Computed values

Calculations on monoclinic MoMn₃AlAs₄ [P2₁/m, no. 11] with r2SCAN+rVV10 (remark: the magnetic order is undecided) yield a net spin moment of 1.06 Bohr magnetons per atom.
With r2SCAN+U+rVV10, we obtain for monoclinic MnSnVO₆ [P2₁, no. 4] a ρ_calc of 5.52 g/cm^3 and an E_hull (compound itself excluded from the hull) of 26 meV atom⁻¹.
With r2SCAN+rVV10, we obtain for δ-AlO(OH) [Pmn2₁, no. 31] a ΔE_f of -2.53 eV atom⁻¹. In experiments on AlO(OH) (phase not stated), the formation enthalpy is -2.55 eV/atom (298 K).
With r²SCAN, we obtain for rhombohedral Sr₃WP₄ [R3m, no. 160] a ρ_calc of 4.34 g/cm^3, an E_hull (compound itself excluded from the hull) of 118 meV atom⁻¹ and a cohesive energy (E_coh) of 4.29 eV atom⁻¹.
With r2SCAN+rVV10, we obtain for monoclinic Li₂IrTeSe₅ [P2₁/m, no. 11] a ρ_calc of 5.66 g/cm^3, an E_hull (compound itself excluded from the hull) of 36 meV atom⁻¹ and a cohesive energy (E_coh) of 3.58 eV atom⁻¹.
Calculations on the (110) surface of TiCrMnC [P4/nmm] with r²SCAN yield a surface energy per unit area of 1.81 J/m².
With r2SCAN+U, we obtain for orthorhombic Mg₄NiMn₃O₈ [C222, no. 21] a ΔE_f of -2.40 eV atom⁻¹.
Calculations on MgAlON [P4/mmm] with r²SCAN yield a ρ_calc of 3.86 g/cm^3, an E_hull (compound itself excluded from the hull) of 196 meV atom⁻¹ and a cohesive energy (E_coh) of 5.34 eV atom⁻¹.
With r²SCAN, we obtain for orthorhombic Mo₃B [Cmcm, no. 63] a ρ_calc of 9.53 g/cm^3, an E_hull (compound itself excluded from the hull) of 19 meV atom⁻¹, a cohesive energy (E_coh) of 6.01 eV atom⁻¹ and a Fermi-level density of states of 0.47 per eV per atom.
Calculations on trigonal Ge₂TaSe₄ [P3̄m1, no. 164] with r2SCAN+rVV10 yield a volume of 22.9 Å³ per atom.
With r²SCAN, we obtain for tetragonal NiIr₂Cu [P4mm, no. 99] a volume of 12.7 Å³ per atom.
Calculations on SbB2O3F3 [P-1] with r2SCAN+rVV10 yield a net spin moment of 0.00 Bohr magnetons per atom.